First-principles data

With r²SCAN, we obtain for the (101) face of orthorhombic TiTaSi (titanium tantalum silicide) (Fmmm) a surface energy of 2.49 J/m2.
Calculations on the (103) face of orthorhombic NaPd5Si2 (sodium palladium silicide) (Immm) with r²SCAN yield a surface energy of 1.17 J/m2.
Calculations on the (110) face of orthorhombic AgGaTeSe (I212121) with r²SCAN yield a surface energy of 0.30 J/m2.
With r²SCAN, we obtain for the (01-12) face of rhombohedral Sr3(BO3)2 (R-3c) a surface energy of 0.79 J/m2.
Calculations on the (100) surface of Pb3CdSe4 (Pm-3m) with r²SCAN+rVV10 yield a surface energy of 0.35 J/m2.
Calculations on the (001) face of tetragonal AgIn3P2Te2 (P-4m2) with r²SCAN+rVV10 yield a surface energy of 0.34 J/m2.
With r²SCAN, we obtain for the (0001) face of rhombohedral intermetallic Co3Ni2 (R-3m) a surface energy of 2.03 J/m2.
Calculations on the (012) face of monoclinic intermetallic Y2GaSn (P21/m) with r²SCAN yield a surface energy of 1.01 J/m2.
With r²SCAN, we obtain for the (110) face of orthorhombic intermetallic Sc6Ni2In (Immm) (without spin polarization) a surface energy of 1.37 J/m2.
Calculations on the (331) face of cubic intermetallic TiMnFe4 (F-43m) with r²SCAN yield a surface energy of 2.47 J/m2.
Calculations on the (010) surface of Na3SbO4 (P2/c) with r²SCAN yield a surface energy of 0.71 J/m2.
Calculations on the (210) face of orthorhombic ZrIrSi (zirconium iridium silicide) (Pnma) with r²SCAN yield a surface energy of 2.16 J/m2.
Calculations on the (001) face of orthorhombic SrInI3 (strontium indium iodide) (Cmcm) with r²SCAN+rVV10 yield a surface energy of 0.23 J/m2.
With r²SCAN, we obtain for the (103) surface of KNi2S2 (I4/mmm) a surface energy of 0.38 J/m2.
Calculations on the (100) face of tetragonal intermetallic NiGa2 (I4/mmm) (without spin polarization) with r²SCAN+rVV10 yield a surface energy of 1.54 J/m2.
With r²SCAN, we obtain for the (111) face of monoclinic TaV5C3 (tantalum vanadium carbide) (C2/m) a surface energy of 2.84 J/m2.
Calculations on the (21-31) face of rhombohedral La3Mn2Sb3O14 (R-3m) with r²SCAN (remark: may be polar) yield a surface energy of 1.03 J/m2.
Calculations on the (11-1) surface of wolframite-type ScTaO4 (P2/c) with r²SCAN yield a surface energy of 1.15 J/m2.
With r²SCAN, we obtain for the (10-14) face of hexagonal intermetallic GdZnSn (P63/mmc) a surface energy of 1.03 J/m2.
Calculations on the (111) face of half-Heusler TiNiSn (F-43m) (without spin polarization) with r²SCAN yield a surface energy of 1.86 J/m2.
With r²SCAN, we obtain for the (10-10) face of rhombohedral intermetallic Fe6Ga (R-3m) a surface energy of 2.40 J/m2.
With r²SCAN, we obtain for the (01-15) face of rhombohedral intermetallic MnIr2Ga4 (R-3m) a surface energy of 1.21 J/m2.
Calculations on the (015) surface of TaMn2B4 (Immm) with r²SCAN yield a surface energy of 2.70 J/m2.
With r²SCAN+rVV10, we obtain for the (01-18) face of rhombohedral Bi8Se3 (bismuth selenide) (R-3m) a surface energy of 0.51 J/m2.